First-principles data

Calculations on the v_N defect in Li₅La₅Si₄N₁₂ [P4̄b2] (Wyckoff 8i, at 0.03 0.33 0.81 in direct coordinates) with r²SCAN with HSE06 band edges yield a no. of unpaired electrons for defect charge +3 of 0.00, a no. of unpaired electrons for defect charge +2 of 1, a no. of unpaired electrons for defect charge +1 of 0.00 and a no. of unpaired electrons for defect charge 0 of 1.

Calculations on the Hᵢ defect in Zn₄O(AsO₄)₂ [P2₁/c] (optimal growth conditions for forming the defect) with r²SCAN with HSE06 band edges yield a formation energy with the Fermi level at midgap of -0.15 eV.